With r2SCAN, we obtain for a neutral iron antisite on the antimony site (Fe<sub>Sb</sub>) in Hf<sub>2</sub>FePtSb<sub>2</sub> (space group No. 122) (24-atom cell) (remark: doubtful) an average outward movement of the atoms coordinating the defect site of -0.058 Å and a displacement d<sub>max</sub> of the most displaced host atom of 0.079 Å.